First-principles data

| Formula | System | Theory | Remark | Quadrupole coupling C_Q of ¹⁷O [MHz] |
|---|---|---|---|---|
| amorphous InGaZnO4 quenched at 270 K/ps | O atom (bonded to 3 Ga and 1 Zn; to 2 Ga without the defect; 3.39 Å from the defect) at an O vacancy holding one H (charge -1; as H on metal; the missing O was bonded to 1 In and 2 Ga; nearest metals Ga at 1.7 Å, Ga at 1.8 Å, In at 2.5 Å, Ga at 3.4 Å and Zn at 3.4 Å) | LAK on r2SCAN geometries | such values missed their lab check; a learned potential made the glass; metals trap two of the electrons, and in HSE06 such forms are almost never as stable as charge +1; includes a lasting rearrangement of the glass; the sign means little, as η is near 1 | -4.13 |